Calculated properties

Crystal, Symmetry, Case, Theory, Remark, Result
anatase titanium dioxide, "I4_1/amd, no. 141", "manganese-on-titanium substitution, total magnetization (μB): 2 for q = +1, 3 for q = 0", DD-r2SCAN + one-dimensional multiphonon theory with HSE06 coupling, "the same atoms are lower as another defect; the spin is unsure; may be a broken-symmetry spin state; the host also self-traps holes; from an extrapolated curve; such values missed their lab check badly, and real capture can be far faster", "direct multiphonon-emission cross section for valence-band hole capture at 300 K, q = 0 4.3e-15 cm²"
β-gallium oxide, "C2/m, no. 12", "vacancy–tin defect pair (Va_O–Sn_Ga), on a 6-coordinated Ga (⟨Ga–O⟩ = 2.00 Å) and a 4-coordinated O (⟨O–Ga⟩ = 2.01 Å), M = 1 μB (q = +2) and 0 μB (q = +1), metastable structure at q = +2, +1", r2SCAN + one-dimensional multiphonon theory with HSE06 coupling, "one charge is never the lowest (negative U); the pair isn't bound at some charges; from an extrapolated curve; near or past the s-wave limit, so it only shows fast capture; such values missed their lab check badly, and real capture can be far faster", "electron trapping cross-section at 300 K, direct multiphonon mechanism, trap charge +2 before capture 1.6e-12 cm²"
4H-silicon carbide, -, "silicon–magnesium defect pair (Si_C–Mg_Si), cubic-like C and Si lattice sites, q = +2: m_tot = 2 μ_B, q = +1: m_tot = 1 μ_B, metastable geometry used for q = +1", DD-r2SCAN + one-dimensional multiphonon theory with HSE06 coupling, "one charge is never the lowest (negative U); it has rearranged away from the named sites; from an extrapolated curve; other routes probably dominate; such values missed their lab check badly, and real capture can be far faster", "electron trapping cross-section at 300 K, direct multiphonon mechanism, trap charge +2 before capture 4.5e-20 cm²"
α-gallium nitride, -, "nitrogen–iron defect pair (N_i–Fe_Ga), N↑ − N↓ equivalent to 3 μB at q = +1 and 4 μB at q = 0, higher-lying local minimum at q = +1", HISS + one-dimensional multiphonon theory with HSE06 coupling, "may be a broken-symmetry spin state; the carrier changes its orbital on the way; such values missed their lab check badly, and real capture can be far faster", "direct multiphonon-emission cross section for valence-band hole capture at 300 K, q = 0 9.1e-21 cm²"
wurtzite aluminum nitride, "P6_3mc, no. 186", "lithium-on-aluminum substitution, N↑ − N↓ equivalent to 3 μB at q = +1 and 2 μB at q = 0, higher-lying local minimum at q = 0", r2SCAN + one-dimensional multiphonon theory with HSE06 coupling, "the spin is unsure; the carrier changes its orbital on the way; such values missed their lab check badly, and real capture can be far faster", "direct multiphonon-emission cross section for valence-band hole capture at 300 K, q = 0 6.4e-16 cm²"
alpha-Al2O3, R-3c, "Nb on Al's site, net spin 2 μB at charge 0 and 3 μB at charge -1", DD-r2SCAN + one-dimensional multiphonon theory with HSE06 coupling, "such values missed their lab check badly, and real capture can be far faster", "electron trapping cross-section at 300 K, direct multiphonon mechanism, trap charge 0 before capture 3.3e-20 cm²"
cubic diamond (carbon), -, "nitrogen substitutional, total magnetization (μB): 1 for q = 0, 0 for q = -1", DD-r2SCAN + one-dimensional multiphonon theory with HSE06 coupling, "from an extrapolated curve; such values missed their lab check badly, and real capture can be far faster", "electron trapping cross-section at 300 K, direct multiphonon mechanism, trap charge 0 before capture 2.1e-16 cm²"
zinc blende gallium arsenide, "F-43m, no. 216", "vacancy–sulfur defect pair (Va_Ga–S_As), total magnetization (μB): 2 for q = 0, 1 for q = -1", r2SCAN + one-dimensional multiphonon theory with HSE06 coupling, "the spin is unsure; depends on the cell's size; from an extrapolated curve; near or past the s-wave limit, so it only shows fast capture; such values missed their lab check badly, and real capture can be far faster", "direct multiphonon-emission cross section for valence-band hole capture at 300 K, q = -1 1.5e-13 cm²"
silicon-I, -, "tellurium–platinum defect pair (Te_Si–Pt_Si), total magnetization (μB): 1 for q = +1, 0 for q = 0", r2SCAN + one-dimensional multiphonon theory with HSE06 coupling, "the spin is unsure; from an extrapolated curve; other routes probably dominate; such values missed their lab check badly, and real capture can be far faster", "electron trapping cross-section at 300 K, direct multiphonon mechanism, trap charge +1 before capture 2.5e-15 cm²; direct multiphonon-emission cross section for valence-band hole capture at 300 K, q = 0 4e-16 cm²"
zircon-type ZrSiO4, -, "nitrogen-on-oxygen substitution, total magnetization (μB): 0 for q = +1, 1 for q = 0", r2SCAN + one-dimensional multiphonon theory with HSE06 coupling, "one charge is never the lowest (negative U); the same atoms are lower as another defect; the spin is unsure; a lower electronic state was found; the carrier changes its orbital on the way; one vibration describes it poorly; other routes probably dominate; such values missed their lab check badly, and real capture can be far faster", "direct multiphonon-emission cross section for valence-band hole capture at 300 K, q = 0 1.3e-24 cm²"
cubic BAs, F-43m, "Cu on B's site, net spin 2 μB at charge 0 and 1 μB at charge -1", DD-r2SCAN + one-dimensional multiphonon theory with HSE06 coupling, "the spin is unsure; from an extrapolated curve; other routes probably dominate; such values missed their lab check badly, and real capture can be far faster", "direct multiphonon-emission cross section for valence-band hole capture at 300 K, q = -1 4.9e-18 cm²"
zinc blende ZnS, "F-43m, no. 216", "titanium-on-zinc substitution, total magnetization (μB): 0 for q = +2, 1 for q = +1", HSE06 + one-dimensional multiphonon theory, "other routes probably dominate; such values missed their lab check badly, and real capture can be far faster", "direct multiphonon-emission cross section for valence-band hole capture at 300 K, q = +1 2.2e-22 cm²; direct multiphonon-emission cross section for valence-band hole capture at 150 K, q = +1 4.3e-23 cm²; direct multiphonon-emission cross section for valence-band hole capture at 450 K, q = +1 4.2e-22 cm²; direct multiphonon rate coefficient for hole capture at T = 300 K into the defect with initial charge q = +1 2.5e-15 cm³/s; local Arrhenius activation energy of the cross-section for capturing a hole at charge +1, near 300 K 0.05 eV"